Within r²SCAN shifted to the HSE06 gap, InLi2S4Sc in No. 10 is found to have a refractive index at 589 nm (nearly perpendicular to the ab plane) of 2.53, a refractive index at 589 nm (at 8° from a) of 2.70 and a refractive index at 589 nm (along b) of 2.71. Ru3Si2Y in No. 191 was studied in r2SCAN meta-GGA, where its wavelength (dip in reflectance) equals 440 nm and its reflectance (dip in reflectance) equals 40 %. Within r2SCAN meta-GGA, AuBa2Sn in No. 123 is found to have a colour CIELAB (L*) of 78, a colour CIELAB (a*) of -1, a colour CIELAB (b*) of 6 and a colour CIELAB (C*) of 6. Within r2SCAN meta-GGA, Pd2RhSc2Sn3Y in No. 38 is found to have a states at the Fermi level of 0.35 per eV per atom. Within r²SCAN+rVV10, C13H17ClN2O3S in No. 2 is found to have a field gradient Vzz (S) of 20.8 ×10²¹ V/m², a field gradient's asymmetry (S) of 0.72, a quadrupole coupling size (S) of 34.8 MHz, a highest NQR line (S) of 18.9 MHz, a field gradient Vzz (Cl) of 32.8 ×10²¹ V/m² and a field gradient's asymmetry (Cl) of 0.03. Within r2SCAN meta-GGA, Ag3CuS2 in No. 141 is found to have a mean Bader basin volume (Ag) of 18.2 Å³, a mean Bader basin volume (Cu) of 14.6 Å³ and a mean Bader basin volume (S) of 20.4 Å³. Within r²SCAN+U, LiMoO11P2W in No. 8 is found to have a magnetic moment of 0.00 μB per atom. La3Rb4Te8U in No. 166 was studied in r²SCAN+rVV10, where its electron density of states mass equals 0.52 m_e, its effective density of conduction states at 300 K equals 9.3e+18 per cm³, its distance to the next conduction band of its spin equals 0.02 eV, its distance to the conduction bottom of the other spin equals 0.12 eV, its hole mass equals 19 m_e and its hole density of states mass equals 7.2 m_e. Within r2SCAN meta-GGA, ordered BaIn0.5Ga1.5Al2 in No. 115 is found to have a nearest neighbours (Ga–Al) of 2.62 Å, a nearest neighbours (In–Al) of 2.76 Å and a nearest neighbours (Ba–Al) of 3.51 Å. Within r2SCAN meta-GGA, Rh4Ir4Pt in I4/mmm is found to have a bulk modulus of 324 GPa. AgBr6U in No. 5 was studied in HSE06 hybrid DFT, where its computed band gap equals 2.31 eV. Within r2SCAN meta-GGA, CuPd2Pt in No. 65 is found to have a plasma frequency of 6.79 eV, a rms Fermi velocity of 5.17 ×10⁵ m/s, a resistivity times mean free path of 6.20 ×10⁻¹⁶ Ω m², a lowest plasma frequency of 6.30 eV, a highest plasma frequency of 7.59 eV and a resistivity times mean free path along best axis of 5.17 ×10⁻¹⁶ Ω m². Within r2SCAN meta-GGA, Ti5Ga2Al in I4/mmm is found to have a width of hyperbolic range of 0.00 eV and a mean interband ε2 from 800 to 2500 nm of 44. AuFrSn2 in No. 63 was studied in r2SCAN meta-GGA, where its colour CIELAB (L*) equals 73, its colour CIELAB (a*) equals 2, its colour CIELAB (b*) equals 0.00 and its colour CIELAB (C*) equals 2. S8Ta4V in No. 194 was studied in r2SCAN meta-GGA, where its shear modulus equals 68.8 GPa, its Young's modulus equals 164 GPa, its Poisson ratio equals 0.20, its density equals 7.29 g/cm³, its hydrostatic bulk modulus equals 86.2 GPa and its universal anisotropy index equals 0.33. MgPdPt in No. 6 was studied in r2SCAN meta-GGA, where its interband ε2 (3 eV) equals 9.9 and its interband ε2 (5 eV) equals 5.0. Within r2SCAN meta-GGA, NiAl2Si in P-3m1 is found to have an interband ε2 (0.5 eV) of 29, an interband ε2 (0.75 eV) of 15, an interband ε2 (1 eV) of 15, an interband ε2 (1.25 eV) of 19, an interband ε2 (1.5 eV) of 22 and an interband ε2 (2 eV) of 16. CaCm2S4 in I-42d was studied in r2SCAN meta-GGA, where its mean Bader charge (Ca) equals 1.52 e, its mean Bader charge (Cm) equals 1.85 e and its mean Bader charge (S) equals -1.30 e. Within r²SCAN+rVV10 shifted to the HSE06 gap, Br6InNa2Y in No. 146 is found to have an onset of direct absorption at 1 per μm of 4.16 eV, a computed onset above band gap of 0.09 eV, an onset of direct absorption at 10 per μm of 4.17 eV, a direct absorption at 589 nm of 0.00 per μm and an efficiency of an ideal solar cell 0.5 μm thick by direct absorption of 0.0 %. Within r2SCAN meta-GGA, Mn4Ni15Ta in No. 123 is found to have a mean Bader basin volume (Ta) of 12.2 Å³, a mean Bader basin volume (Mn) of 10.1 Å³ and a mean Bader basin volume (Ni) of 11.6 Å³. Within r2SCAN meta-GGA, GaAl2As3 in Cc is found to have an electrons per atom (filled shells, Ga 4s) of 1.1, a band centre from the valence band top (filled shells, Ga 4s) of -6.72 eV, an electrons per atom (filled shells, Ga 4p) of 1.8, an electrons per atom (filled shells, Al 3p) of 1.7, an electrons per atom (filled shells, As 4s) of 1.4 and a band centre from the valence band top (filled shells, As 4s) of -10.81 eV. K2NpBr6 in P-31m was studied in r²SCAN+rVV10, where its hole mass (along c) equals 2.3 m_e. Sn-119 Moessbauer spectrometry of Ir2Sn4Y3 in No. 12 was studied in r2SCAN meta-GGA, where its mean isomer shift against CaSnO3 or SnO2 equals 1.77 mm/s. AuS5Y6 in No. 12 was studied in r2SCAN meta-GGA, where its electrons per atom (filled shells, Y 4d) equals 2.2, its electrons per atom (filled shells, Au 5d) equals 9.5, its band centre from the Fermi level (filled shells, Au 5d) equals -5.51 eV, its electrons per atom (filled shells, S 3p) equals 4.7 and its band centre from the Fermi level (filled shells, S 3p) equals -5.24 eV.